Calculated properties

Compound, Symmetry, System, Method, Remark, Result, measured
Li6VBr7Cl, I4mm, -, rSCAN, doubtful: it includes the strain energy of another functional's geometry, mixing enthalpy with respect to Fm-3m Li6VCl8 and Fm-3m Li6VBr8 4.446 meV atom⁻¹, -
GaAlNP, P3m1, "(11-20)-oriented surface, 7.0 Å film", DFT-PBE, -, theoretical bandgap energy 1.5 eV, -
CsCNS, Pnma, "(100)-oriented surface, 7.9 Å film", DFT-r2SCAN, -, surface energy σ 0.1 J/m2, -
Na3AlGeSe, Cc, "neutral vacancy on the Na sublattice (6-fold site), 24-atom cell", DFT-PBEsol, -, mean radial displacement of the defect's first coordination shell (positive outward) 0.043 Å; maximum host-atom displacement Δr_max 0.442 Å, -
GeSi2N4, P21/m, "(010) surface, 7.5 Å film", DFT-PBEsol, doubtful: it includes the strain energy of another functional's geometry, surface energy σ 2.6 J/m2, -
LaMn2Li3, P6/mmm, "substitutional Y on the La site, 1 in 6", MACE-MPA-0 (machine-learned potential), -, energy of substitution 0.0 eV, -
AlGaS3, R3c, -, DFT (LDA), -, K0 107 GPa, -
sphalerite ZnTe, -, -, DFT-PBE, -, theoretical smallest direct gap 1.073 eV, "band gap 2.26 eV (cubic, 300 K)"
ordered Sc0.5Al0.5N, P4/mmm, "neutral vacancy on the Sc sublattice, 32-atom cell", WC, doubtful, M_tot per cell 0.464 Bohr magnetons; maximum atom-resolved spin moment 0.044 Bohr magnetons, -
GeBiSbTe4, C2/m, -, PET-MAD-S 1.6 (machine-learned potential), -, average volume per atom 31 Å^3/atom, -
B2NP, R3m, "(11-20)-oriented surface, 7.2 Å film", DFT-PBE, -, ionization potential (IP) 4.9 eV, -
RuS2, Pnnm, -, DFT-PBEsol, -, cell parameter a 4.507 Å; unit-cell parameter b 5.600 Å; unit-cell parameter c 3.561 Å; crystal density 6.103 g cm⁻³; ⟨dNN⟩ 2.266 Å; shortest interatomic distance d_min 2.241 Å, "RuS2 (pyrite, Pa-3): density 6.248 g/cm³ (298 K, X-ray diffraction)"
Nb6AsP5, Imm2, "(010)-oriented surface, 15.1 Å film", DFT-PBEsol, -, work function 4.6 eV, -
Ge4H, -, two-dimensional (2D) nanosheet, DFT-HSE06, -, theoretical smallest direct gap 0.761 eV, -
Li3Al2GaO6, P31m, "(10-10) surface, 4.6 Å film", PW91, doubtful: it includes the strain energy of another functional's geometry, surface energy σ 1.3 J/m2, -
CuIn4, Ccce, "(110)-oriented surface, 5.4 Å film", DFT-r2SCAN, -, density of states within about 0.2 eV of the Fermi energy 0.488 states/eV per atom, -
Y2Sc2InN5, I4mm, "(110) surface, 7.0 Å film", DFT-PBEsol, -, ionization potential (IP) 3.5 eV, -
WTi2VO8, Cmm2, "neutral vacancy on the O sublattice (site 1 of 4), 24-atom cell, from the pure elements", DFT-r2SCAN, doubtful: it includes the strain energy of another functional's geometry, E_form 5.1 eV, -
MoCrC2, P-3m1, "(10-10)-oriented surface, 4.9 Å film", DFT-PBE, doubtful: it includes the strain energy of another functional's geometry, surface energy σ 2.2 J/m2, -
perovskite GdScO3, -, "(001)-oriented surface, 8.2 Å film", DFT-PBEsol, -, maximum atom-resolved spin moment 6.800 Bohr magnetons, -
BiSbSe2Te, R3m, "substitutional Cd on the Bi site, 1 in 7", PBE+D3(BJ), -, cell parameter a 4.142 Å; unit-cell parameter c 28.85 Å; mean dopant-site bond length (CN = 6) 2.987 Å; relative change in mean atomic volume -1.155 %, -
MoSeTe, Pm, "two-dimensional (2D) nanosheet, 2 layers", DFT (LDA), -, cleavage energy Ecl 0.2 J/m2, -
In2GaAl2P5, Cm, "substitutional Pb on the In site (site 2 of 2), 1 in 6", DFT-r2SCAN, -, maximum atom-resolved spin moment 0.130 Bohr magnetons, -
HfZrNi2Sn2, R3m, "neutral Ni vacancy (next to 1 Hf, 4 Sn and 3 Zr), 24-atom cell", DFT (LDA), -, mean radial displacement of the defect's first coordination shell (positive outward) -0.044 Å; maximum host-atom displacement Δr_max 0.090 Å, -